Relaxed structures from a DFT study of interstitial N next to interstitial O in Si (Fd-3m)

They can include metastable forms and reference structures, such as a clean host or a free molecule. Learned potentials proposed many of the starting structures, and made any amorphous part.

A periodic cell (NOSi216, charge -1), relaxed in HSE06:
218
Lattice="16.3327 0 0 0 0 16.3327 0 -16.3327 0" pbc="T T T"
Si 6.149 -15.652 0.697
Si 0.685 -15.647 0.679
Si 11.556 -15.65 0.685
Si 3.415 -12.91 0.689
Si 8.841 -12.928 0.688
Si 14.289 -12.917 0.685
Si 0.689 -10.184 0.668
Si 6.124 -10.204 0.679
Si 11.567 -10.202 0.688
Si 3.405 -7.486 0.66
Si 8.844 -7.485 0.679
Si 14.291 -7.51 0.697
Si 0.688 -4.776 0.672
Si 6.125 -4.766 0.66
Si 11.549 -4.776 0.689
Si 3.415 -2.049 0.672
Si 8.823 -2.05 0.668
Si 14.286 -2.046 0.679
Si 4.787 -14.281 2.03
Si 10.203 -14.29 2.049
Si 15.655 -14.284 2.032
Si 7.484 -11.566 2.047
Si 12.929 -11.564 2.049
Si 2.052 -11.537 2.028
Si 15.654 -8.867 2.045
Si 4.762 -8.841 2.036
Si 10.205 -8.844 2.047
Si 2.048 -6.138 2.031
Si 7.481 -6.123 2.036
Si 12.92 -6.148 2.03
Si 4.777 -3.409 2.031
Si 10.176 -3.412 2.028
Si 15.654 -3.416 2.023
Si 2.055 -0.683 2.023
Si 7.506 -0.682 2.045
Si 12.923 -0.683 2.032
Si 3.437 -15.655 3.365
Si 8.853 -15.656 3.413
Si 14.295 -15.656 3.383
Si 0.688 -12.904 3.369
Si 6.134 -12.93 3.414
Si 11.571 -12.931 3.403
Si 3.41 -10.199 3.41
Si 8.85 -10.211 3.408
Si 14.295 -10.214 3.413
Si 0.691 -7.516 3.383
Si 6.125 -7.486 3.401
Si 11.569 -7.494 3.414
Si 3.421 -4.781 3.383
Si 8.838 -4.771 3.41
Si 14.294 -4.798 3.365
Si 0.697 -2.058 3.371
Si 6.155 -2.052 3.383
Si 11.543 -2.049 3.369
Si 2.089 -14.258 4.678
Si 12.938 -14.299 4.75
Si 15.655 -6.169 4.719
Si 2.059 -3.42 4.729
Si 12.897 -3.45 4.678
Si 4.808 -0.683 4.719
Si 15.667 -0.695 4.718
Si 7.495 -14.293 4.776
Si 4.771 -11.564 4.77
Si 10.213 -11.574 4.77
Si 15.661 -11.573 4.763
Si 12.932 -8.856 4.776
Si 2.049 -8.848 4.777
Si 7.488 -8.848 4.763
Si 4.769 -6.13 4.77
Si 10.203 -6.132 4.77
Si 7.487 -3.41 4.777
Si 10.212 -0.689 4.763
Si 0.757 -15.633 5.994
Si 0.715 -4.842 6.045
Si 3.481 -2.076 6.045
Si 14.272 -2.118 5.994
Si 6.126 -15.656 6.126
Si 11.59 -15.669 6.11
Si 14.308 -12.951 6.11
Si 3.403 -12.929 6.119
Si 8.868 -12.942 6.138
Si 0.683 -10.214 6.133
Si 6.135 -10.209 6.131
Si 11.581 -10.229 6.138
Si 3.405 -7.48 6.141
Si 8.848 -7.496 6.131
Si 14.295 -7.487 6.126
Si 6.119 -4.766 6.141
Si 11.568 -4.764 6.119
Si 8.853 -2.044 6.133
Si 15.63 -3.508 7.307
Si 2.147 -0.658 7.307
Si 15.741 -14.315 7.38
Si 12.954 -0.77 7.38
Si 4.754 -14.296 7.486
Si 10.237 -14.313 7.494
Si 2.036 -11.583 7.499
Si 7.497 -11.576 7.49
Si 12.952 -11.598 7.494
Si 10.215 -8.858 7.49
Si 4.77 -8.848 7.489
Si 15.658 -8.844 7.49
Si 2.068 -6.1 7.504
Si 7.487 -6.131 7.489
Si 12.935 -6.115 7.486
Si 4.739 -3.429 7.504
Si 10.223 -3.397 7.499
Si 7.484 -0.686 7.49
Si 0.628 -1.989 8.424
Si 14.679 -16.039 8.547
Si 3.386 -15.671 8.831
Si 8.849 -15.656 8.848
Si 0.672 -12.965 8.849
Si 6.122 -12.931 8.843
Si 3.402 -10.21 8.847
Si 14.295 -10.21 8.848
Si 0.687 -7.471 8.839
Si 11.571 -7.482 8.843
Si 8.849 -4.763 8.847
Si 14.31 -4.747 8.831
Si 6.11 -2.048 8.839
Si 11.604 -2.033 8.849
Si 11.625 -12.986 8.871
Si 8.861 -10.222 8.857
Si 6.109 -7.47 8.855
Si 3.278 -4.639 8.922
N 15.828 -0.856 9.107
O 14.007 -15.368 9.875
Si 2.017 -14.33 10.222
Si 7.484 -14.29 10.206
Si 4.758 -11.575 10.211
Si 10.235 -11.596 10.211
Si 15.645 -11.581 10.207
Si 2.041 -8.839 10.202
Si 7.484 -8.845 10.201
Si 12.929 -8.845 10.206
Si 4.715 -6.076 10.164
Si 10.214 -6.119 10.211
Si 15.656 -6.113 10.202
Si 7.478 -3.402 10.202
Si 12.969 -3.378 10.222
Si 1.719 -3.08 10.233
Si 4.752 -0.684 10.202
Si 10.22 -0.673 10.207
Si 12.909 -14.27 10.417
Si 16.132 -1.161 10.814
Si 3.397 -7.457 11.548
Si 6.096 -4.758 11.548
Si 6.115 -15.651 11.56
Si 3.391 -12.949 11.56
Si 8.834 -12.92 11.572
Si 0.682 -10.212 11.557
Si 6.115 -10.197 11.563
Si 11.559 -10.195 11.572
Si 8.836 -7.476 11.563
Si 14.29 -7.476 11.56
Si 11.588 -4.752 11.56
Si 0.619 -4.693 11.562
Si 3.332 -1.98 11.562
Si 8.851 -2.043 11.557
Si 0.712 -15.583 11.739
Si 11.488 -15.641 11.656
Si 14.28 -12.848 11.656
Si 14.222 -2.073 11.739
Si 4.764 -14.291 12.935
Si 2.039 -11.574 12.924
Si 7.477 -11.553 12.926
Si 4.752 -8.827 12.912
Si 10.192 -8.838 12.926
Si 15.651 -8.842 12.917
Si 2.02 -6.08 12.881
Si 7.466 -6.113 12.912
Si 12.93 -6.125 12.935
Si 4.719 -3.381 12.881
Si 10.213 -3.4 12.924
Si 7.481 -0.68 12.917
Si 10.151 -14.266 12.98
Si 15.631 -14.229 13.001
Si 12.905 -11.512 12.98
Si 15.597 -3.446 13.027
Si 12.868 -0.659 13.001
Si 2.086 -0.625 13.027
Si 8.815 -15.656 14.313
Si 14.276 -15.637 14.32
Si 0.686 -12.9 14.33
Si 6.124 -12.922 14.285
Si 11.555 -12.916 14.311
Si 3.402 -10.201 14.272
Si 8.841 -10.201 14.292
Si 14.295 -10.176 14.313
Si 0.681 -7.463 14.258
Si 6.12 -7.48 14.28
Si 11.561 -7.485 14.285
Si 3.391 -4.752 14.265
Si 8.84 -4.763 14.272
Si 0.676 -2.037 14.298
Si 6.103 -2.042 14.258
Si 11.539 -2.047 14.33
Si 3.451 -15.631 14.363
Si 14.27 -4.812 14.363
Si 4.763 -11.557 15.642
Si 2.04 -8.83 15.621
Si 7.479 -8.839 15.649
Si 4.755 -6.116 15.63
Si 10.196 -6.124 15.642
Si 2.041 -3.402 15.646
Si 7.469 -3.401 15.621
Si 2.054 -14.27 15.677
Si 7.474 -14.283 15.66
Si 12.917 -14.278 15.67
Si 10.197 -11.558 15.666
Si 15.654 -11.545 15.67
Si 12.923 -8.835 15.66
Si 15.653 -6.162 15.677
Si 12.909 -3.415 15.677
Si 4.801 -0.682 15.677
Si 10.184 -0.682 15.67
Si 15.65 -0.678 15.659

A periodic cell (NOSi216, charge +1), relaxed in HSE06:
218
Lattice="16.3327 0 0 0 0 16.3327 0 -16.3327 0" pbc="T T T"
Si 6.131 -15.652 0.678
Si 11.553 -15.652 0.695
Si 0.691 -15.647 0.688
Si 3.426 -12.916 0.688
Si 8.839 -12.928 0.683
Si 14.291 -12.914 0.695
Si 0.693 -10.179 0.686
Si 6.129 -10.207 0.681
Si 11.567 -10.2 0.683
Si 3.407 -7.487 0.67
Si 8.846 -7.49 0.681
Si 14.291 -7.492 0.678
Si 0.685 -4.776 0.676
Si 6.126 -4.768 0.67
Si 11.555 -4.787 0.688
Si 8.819 -2.054 0.686
Si 14.286 -2.052 0.688
Si 3.415 -2.046 0.676
Si 4.792 -14.282 2.036
Si 10.196 -14.288 2.046
Si 15.659 -14.283 2.037
Si 7.487 -11.567 2.048
Si 12.927 -11.557 2.046
Si 2.058 -11.549 2.031
Si 4.767 -8.846 2.038
Si 10.206 -8.848 2.048
Si 15.655 -8.841 2.038
Si 12.921 -6.153 2.036
Si 2.047 -6.135 2.034
Si 7.485 -6.128 2.038
Si 4.775 -3.408 2.034
Si 10.188 -3.419 2.031
Si 15.655 -3.418 2.031
Si 2.057 -0.683 2.031
Si 7.48 -0.683 2.038
Si 12.922 -0.687 2.036
Si 3.437 -15.654 3.37
Si 8.834 -15.655 3.397
Si 14.295 -15.656 3.38
Si 0.694 -12.912 3.376
Si 6.14 -12.93 3.417
Si 11.563 -12.924 3.393
Si 3.415 -10.204 3.409
Si 8.851 -10.212 3.409
Si 14.294 -10.195 3.397
Si 0.69 -7.502 3.392
Si 6.129 -7.49 3.4
Si 11.569 -7.501 3.417
Si 3.416 -4.777 3.385
Si 8.843 -4.776 3.409
Si 14.293 -4.798 3.37
Si 0.697 -2.057 3.377
Si 6.141 -2.051 3.392
Si 11.552 -2.055 3.376
Si 2.091 -14.268 4.696
Si 12.932 -14.293 4.73
Si 15.668 -11.55 4.736
Si 15.649 -6.158 4.733
Si 12.907 -3.452 4.696
Si 2.057 -3.417 4.736
Si 4.797 -0.677 4.733
Si 10.189 -0.696 4.736
Si 15.664 -0.693 4.72
Si 7.499 -14.294 4.781
Si 4.776 -11.566 4.77
Si 10.214 -11.574 4.771
Si 7.49 -8.851 4.764
Si 12.933 -8.86 4.781
Si 2.05 -8.848 4.769
Si 4.77 -6.131 4.761
Si 10.205 -6.137 4.77
Si 7.487 -3.411 4.769
Si 0.755 -15.652 6.014
Si 14.291 -2.116 6.014
Si 6.128 -15.654 6.13
Si 11.554 -15.656 6.063
Si 3.41 -12.93 6.121
Si 8.873 -12.941 6.143
Si 14.295 -12.915 6.064
Si 0.684 -10.209 6.126
Si 6.141 -10.212 6.132
Si 11.58 -10.234 6.143
Si 3.414 -7.489 6.128
Si 8.851 -7.502 6.132
Si 14.293 -7.489 6.13
Si 0.701 -4.817 6.062
Si 6.128 -4.775 6.128
Si 11.569 -4.77 6.121
Si 3.456 -2.062 6.062
Si 8.848 -2.045 6.126
Si 15.743 -14.242 7.335
Si 12.881 -0.772 7.335
Si 15.647 -3.48 7.376
Si 2.119 -0.675 7.376
Si 4.761 -14.291 7.489
Si 10.241 -14.324 7.494
Si 2.043 -11.574 7.486
Si 7.502 -11.579 7.492
Si 12.963 -11.602 7.494
Si 4.773 -8.852 7.486
Si 10.218 -8.863 7.492
Si 15.657 -8.849 7.488
Si 2.044 -6.127 7.479
Si 7.491 -6.134 7.486
Si 12.93 -6.122 7.489
Si 4.766 -3.405 7.479
Si 10.213 -3.403 7.486
Si 7.488 -0.685 7.488
Si 14.655 -16.016 8.343
Si 0.624 -1.985 8.588
Si 3.395 -15.665 8.837
Si 8.851 -15.658 8.85
Si 0.677 -12.942 8.847
Si 6.128 -12.931 8.847
Si 3.405 -10.209 8.845
Si 14.297 -10.212 8.85
Si 0.683 -7.483 8.845
Si 6.119 -7.479 8.849
Si 11.571 -7.489 8.847
Si 8.848 -4.766 8.845
Si 14.304 -4.756 8.837
Si 3.341 -4.702 8.842
Si 6.122 -2.044 8.845
Si 11.581 -2.038 8.847
Si 11.688 -13.049 8.863
Si 8.884 -10.245 8.857
N 15.769 -0.797 9.085
O 14.178 -15.539 9.969
Si 2.029 -14.305 10.207
Si 7.489 -14.293 10.206
Si 4.764 -11.571 10.207
Si 10.274 -11.635 10.21
Si 15.653 -11.572 10.211
Si 7.498 -8.859 10.202
Si 2.044 -8.844 10.204
Si 12.932 -8.849 10.206
Si 4.731 -6.092 10.191
Si 10.21 -6.125 10.207
Si 15.651 -6.12 10.203
Si 7.483 -3.405 10.204
Si 12.944 -3.39 10.207
Si 1.924 -3.285 10.165
Si 4.759 -0.679 10.203
Si 10.211 -0.681 10.211
Si 12.97 -14.331 10.469
Si 15.363 -0.391 10.701
Si 6.123 -15.653 11.563
Si 3.398 -12.935 11.564
Si 8.848 -12.933 11.569
Si 0.686 -10.208 11.567
Si 6.122 -10.202 11.564
Si 11.572 -10.209 11.569
Si 3.396 -7.469 11.56
Si 8.841 -7.483 11.564
Si 14.292 -7.484 11.563
Si 6.108 -4.756 11.56
Si 11.574 -4.759 11.564
Si 0.656 -4.725 11.551
Si 3.364 -2.017 11.551
Si 8.847 -2.047 11.567
Si 11.502 -15.684 11.673
Si 0.719 -15.536 11.743
Si 14.323 -12.863 11.673
Si 14.175 -2.08 11.743
Si 4.764 -14.29 12.925
Si 2.047 -11.564 12.931
Si 7.487 -11.561 12.922
Si 4.762 -8.833 12.919
Si 10.2 -8.847 12.922
Si 15.653 -8.843 12.923
Si 2.031 -6.097 12.907
Si 7.472 -6.123 12.919
Si 12.93 -6.125 12.925
Si 4.736 -3.391 12.907
Si 10.203 -3.408 12.931
Si 7.482 -0.681 12.923
Si 10.167 -14.273 12.979
Si 12.912 -11.528 12.979
Si 15.652 -3.415 12.985
Si 2.054 -0.68 12.985
Si 15.655 -14.212 13.068
Si 12.851 -0.683 13.068
Si 8.821 -15.659 14.312
Si 3.42 -15.64 14.313
Si 6.126 -12.925 14.282
Si 11.56 -12.921 14.315
Si 3.41 -10.198 14.281
Si 8.844 -10.205 14.29
Si 14.298 -10.182 14.312
Si 0.681 -7.472 14.272
Si 6.123 -7.484 14.287
Si 11.564 -7.487 14.282
Si 3.399 -4.76 14.28
Si 8.837 -4.771 14.281
Si 14.279 -4.781 14.313
Si 0.679 -2.04 14.324
Si 6.111 -2.042 14.272
Si 14.279 -15.64 14.35
Si 0.71 -12.871 14.368
Si 11.51 -2.071 14.368
Si 4.771 -11.559 15.643
Si 2.044 -8.834 15.634
Si 4.762 -6.123 15.642
Si 10.198 -6.132 15.643
Si 7.473 -3.405 15.634
Si 2.062 -14.28 15.678
Si 7.475 -14.284 15.655
Si 12.914 -14.275 15.686
Si 10.198 -11.558 15.664
Si 15.652 -11.532 15.689
Si 7.484 -8.845 15.651
Si 12.923 -8.836 15.655
Si 15.652 -6.136 15.655
Si 2.049 -3.41 15.66
Si 12.919 -3.423 15.678
Si 4.775 -0.681 15.655
Si 10.171 -0.68 15.689
Si 15.652 -0.68 15.68
